First-principles data

When PrFe4B4 (P42/n, no. 86) is calculated with PBE, the G is 123 GPa and the Young's modulus is 310 GPa.
We ran r²SCAN on SrNi4Ge3 (P4/mmm, no. 123) and found that its G is 38 GPa and its Young's modulus is 102 GPa.
We ran r²SCAN on Y3MgB5 (R-3m, no. 166) and found that its G is 72 GPa and its Young's modulus is 176 GPa.
We ran r²SCAN on CsAlGeSi4 (I-4m2, no. 119) and found that its G is 37 GPa and its Young's modulus is 92 GPa.
When LiLuSi (P-62m, no. 189) (NM calculation) is calculated with r²SCAN, the G is 57 GPa and the Young's modulus is 134 GPa.
When Gd2S3 (Pnma) is calculated with r²SCAN, the G is 43 GPa and the Young's modulus is 110 GPa.
We ran r2SCAN+rVV10 on CdPoO3 (Cc, no. 9) and found that its G is 20 GPa and its Young's modulus is 55 GPa.
When almandine (Fe3Al2Si3O12) is calculated with r2SCAN+U, the G is 96 GPa and the Young's modulus is 245 GPa. Experimentally, Fe3Al2Si3O12 (Ia-3d) has a shear modulus of 99 GPa (almandine garnet) and a Young's modulus of 241.8 GPa (almandine).